Within DFT-HSE06, the O 1s core level of SrSnO3 (space group Imma) is found to have a binding energy from the valence band top of 526.43 eV.
Within DFT-HSE06, the 2p3/2 core orbital of sulfur in chalcopyrite copper aluminum sulfide is found to have a binding energy from the valence band top of 161.30 eV.
Within DFT-r2SCAN, the 2p core orbital of gallium in cubic ordered GaAs0.25P0.75 (space group P-43m, #215) (reference: gallium, in space group 64) is found to have a binding energy from the valence band top of 1116.53 eV, a binding energy shift of 0.13 eV, an initial state part of the shift of -0.50 eV and a screening part of the shift of 0.63 eV.
Within DFT-HSE06, the O 1s core level of YScO3 (space group Imma) is found to have a binding energy from the valence band top of 526.55 eV.
Within DFT-HSE06, the 3d5/2 core orbital of tin in α-PbO2-type stannic oxide (space group Pbcn, #60) is found to have a binding energy from the valence band top of 480.77 eV.
Within DFT-HSE06, the 3d5/2 core orbital of indium in cubic ordered In0.875Ga0.125P (space group F-43m, #216) is found to have a binding energy from the valence band top of 441.07 eV.
Within DFT-HSE06, the 2p3/2 core orbital of copper in delafossite CuLaO2 (space group R-3m, #166) is found to have a binding energy from the valence band top of 929.22 eV.
The Al 2p core level of CaAl2O4 (space group P21/m) (reference: aluminium, in space group 225) was studied in DFT-r2SCAN, where its binding energy from the valence band top equals 71.88 eV, its binding energy shift equals -0.82 eV, its initial state part of the shift equals -3.23 eV and its screening part of the shift equals 2.41 eV.
The 3d5/2 core orbital of arsenic in orthorhombic AsCa4NTe (space group Cmcm, #63) was studied in DFT-HSE06, where its binding energy from the valence band top equals 38.93 eV.
Within DFT-HSE06, the Rb 3d5/2 core level of Rb2Hg3Te4 (space group Pbcn) is found to have a binding energy from the valence band top of 108.41 eV.
The O 1s core level of rhombohedral BaBiO3 (space group R-3) was studied in DFT-HSE06, where its binding energy from the valence band top equals 527.53 eV.
Within DFT-r2SCAN, the 2p core orbital of silicon in orthorhombic zinc silicon nitride (space group Pna2_1, #33) (reference: silicon, in space group 227) is found to have a binding energy from the valence band top of 99.37 eV, a binding energy shift of 0.58 eV, an initial state part of the shift of -0.79 eV and a screening part of the shift of 1.37 eV.
The 1s core orbital of oxygen in monoclinic Bi3CuO6 (space group P2/m, #10) was studied in DFT-HSE06, where its binding energy from the valence band top equals 526.86 eV.
Within DFT-HSE06, the 3d5/2 core orbital of selenium in rhombohedral SeTe2 (space group R3m, #160) is found to have a binding energy from the valence band top of 52.24 eV.
Within DFT-HSE06, the 3d5/2 core orbital of strontium in antiperovskite GeOSr3 (space group Pnma, #62) is found to have a binding energy from the valence band top of 132.34 eV.
Within DFT-HSE06, the 2p3/2 core orbital of phosphorus in zinc-blende indium(III) phosphide is found to have a binding energy from the valence band top of 127.71 eV.